RbLi2YCl6 (No. 148), neutral Li interstitial (Li_i), 40-atom host supercell, chemical potentials taken from the elemental phases by r²SCAN+D3(BJ)-ATM (remark: doubtful: it includes the strain energy of another functional's geometry) => formation energy E_f 1.23 eV
TiTaNb2N4 (No. 99), neutral Nb-on-Ti antisite defect (Nb_Ti), 32-atom host supercell, chemical potentials taken from the elemental phases by PET-MAD-S 1.6 (machine-learned potential) => formation energy E_f 1.34 eV
YScInN3 (No. 10), neutral Y vacancy defect (Vac_Y), 24-atom host supercell, chemical potentials taken from the elemental phases by r2SCAN => formation energy E_f 9.46 eV
RuCoPbO6 (No. 149), neutral O vacancy defect (Vac_O), 27-atom host supercell, chemical potentials taken from the elemental phases by HSE06 (remark: doubtful: it includes the strain energy of another functional's geometry) => formation energy E_f 0.59 eV
Ga6N3P2As (No. 6), neutral Ga vacancy defect (Vac_Ga) (site 4 of 6), 24-atom host supercell, chemical potentials taken from the elemental phases by PBEsol => formation energy E_f 2.80 eV
Ta3NbW2Ru2 (Pmm2), neutral Ta vacancy (site 2 of 3), 32-atom cell, from the pure elements by HSE06 (remark: doubtful: it includes the strain energy of another functional's geometry) => formation energy E_f 4.99 eV
In4Al3P7 (R3m), neutral P-on-Al antisite (site 2 of 3), 42-atom cell, from the pure elements by HSE06 (remark: doubtful: it includes the strain energy of another functional's geometry) => formation energy E_f 3.36 eV
Lu2TiO5 (No. 15), neutral O vacancy defect (Vac_O) (site 2 of 3), 32-atom host supercell, chemical potentials taken from the elemental phases by PBEsol => formation energy E_f 6.22 eV
Y4FeGa12 (Im-3m), neutral Y vacancy, 34-atom cell, from the pure elements by r2SCAN (remark: doubtful) => formation energy E_f 3.32 eV
ScInAlN3 (No. 10), neutral In vacancy defect (Vac_In) (site 2 of 2), 48-atom host supercell, chemical potentials taken from the elemental phases by rMS-RPBEl (remark: doubtful: it includes the strain energy of another functional's geometry) => formation energy E_f 4.05 eV
Pt3Cu2Al10 (No. 12), neutral Al-on-Pt antisite defect (Al_Pt) (site 1 of 2), 45-atom host supercell, chemical potentials taken from the elemental phases by HSE06 (remark: doubtful: it includes the strain energy of another functional's geometry) => formation energy E_f 3.10 eV
Bi2Pd (No. 225), neutral Pd-on-Bi antisite defect (Pd_Bi), supercell size: 24 atoms, chemical potential limit: Pd-rich by PBEsol => formation energy E_f 0.69 eV
Hf2Nb2CN3 (No. 123), neutral C vacancy defect (Vac_C), 32-atom host supercell, chemical potentials taken from the elemental phases by HSE06 (remark: doubtful: it includes the strain energy of another functional's geometry) => formation energy E_f 0.41 eV
ZrTi3C2 (No. 164), neutral Zr vacancy defect (Vac_Zr), 36-atom host supercell, chemical potentials taken from the elemental phases by HSE06 (remark: doubtful: it includes the strain energy of another functional's geometry) => formation energy E_f 5.03 eV
In3GaTeS3 (No. 6), neutral In vacancy defect (Vac_In) (next to 1 Ga, 1 S and 4 Te), 32-atom host supercell, chemical potentials taken from the elemental phases by MACE-MPA-0 (machine-learned potential) (remark: doubtful: it relaxed to a cell whose proportions differ from the given one's by over 8%) => formation energy E_f 1.56 eV
Ga2AlNP2 (No. 8), neutral Ga vacancy defect (Vac_Ga) (site 1 of 4), 36-atom host supercell, chemical potentials taken from the elemental phases by PET-OMAD-S (machine-learned potential) => formation energy E_f 1.01 eV
CaIn3 (No. 194), neutral interstitial B atom (B_i), supercell size: 24 atoms, chemical potential limit: Ca-rich by MS0 (remark: doubtful: it includes the strain energy of another functional's geometry) => formation energy E_f 2.24 eV
Mg4Pd3 (R-3), neutral Pd-on-Mg antisite (next to 7 Mg and 7 Pd), 28-atom cell, Mg-rich by LDA (remark: doubtful: it includes the strain energy of another functional's geometry) => formation energy E_f 2.01 eV
TiS2 (No. 87), neutral S vacancy defect (Vac_S) (site 2 of 2), supercell size: 36 atoms, chemical potential limit: S-rich by PBEsol (remark: doubtful) => formation energy E_f 2.01 eV
Au4AgZn2Al (No. 166), neutral Au-on-Zn antisite defect (Au_Zn), 32-atom host supercell, chemical potentials taken from the elemental phases by HSE06 (remark: doubtful: it includes the strain energy of another functional's geometry) => formation energy E_f 0.56 eV
Co2AuAgSn4 (No. 10), neutral Co-on-Sn antisite defect (Co_Sn) (next to 2 Ag, 1 Au, 3 Co and 3 Sn), 32-atom host supercell, chemical potentials taken from the elemental phases by LDA (remark: doubtful: it includes the strain energy of another functional's geometry) => formation energy E_f 2.50 eV
La2Pt2SbP (No. 156), neutral Sb-on-P antisite defect (Sb_P), 24-atom host supercell, chemical potentials taken from the elemental phases by PET-OMAD-S (machine-learned potential) => formation energy E_f 0.37 eV
TaSiTe (No. 129), neutral Si-on-Te antisite defect (Si_Te), 24-atom host supercell, chemical potentials taken from the elemental phases by PET-OMat-S (machine-learned potential) (remark: doubtful: it includes the strain energy of another functional's geometry) => formation energy E_f 1.01 eV
BaAgGa6 (No. 123), neutral Ba vacancy defect (Vac_Ba), 32-atom host supercell, chemical potentials taken from the elemental phases by r²SCAN+D3(BJ) (remark: doubtful: it includes the strain energy of another functional's geometry) => formation energy E_f 3.67 eV
ZnSnSi2O7 (No. 15), neutral Zn-on-Sn antisite defect (Zn_Sn), 44-atom host supercell, chemical potentials taken from the elemental phases by AM05 (remark: doubtful: it includes the strain energy of another functional's geometry) => formation energy E_f 4.33 eV
NbWMo2Si8 (No. 123), neutral Si vacancy defect (Vac_Si) (next to 4 Mo, 1 Nb and 5 Si), 48-atom host supercell, chemical potentials taken from the elemental phases by r2SCAN => formation energy E_f 2.90 eV
La2Ir2Cu (C2/m), neutral Cu-on-Ir antisite, 30-atom cell, from the pure elements by r²SCAN+SOC (remark: doubtful: it includes the strain energy of another functional's geometry) => formation energy E_f 1.02 eV
MgRuCoGe (F-43m), neutral Mg vacancy, 32-atom cell, from the pure elements by HSE06 (remark: doubtful: it includes the strain energy of another functional's geometry) => formation energy E_f 2.33 eV
trirutile LiNbWO6, neutral Nb-on-W antisite defect (Nb_W), 36-atom host supercell, chemical potentials taken from the elemental phases by PET-MAD-S 1.6+D3(BJ) (machine-learned potential) => formation energy E_f 0.39 eV
Ba2YbBiO6 (R-3), neutral O vacancy, 30-atom cell, from the pure elements by PBEsol => formation energy E_f 2.17 eV
K2PdF4 (P4/mmm), neutral Pd vacancy, 28-atom cell, from the pure elements by SevenNet-l3i5 (machine-learned potential) => formation energy E_f 2.56 eV
Co5NiCu2 (No. 25), neutral Ni vacancy defect (Vac_Ni), 32-atom host supercell, chemical potentials taken from the elemental phases by PBEsol => formation energy E_f 1.68 eV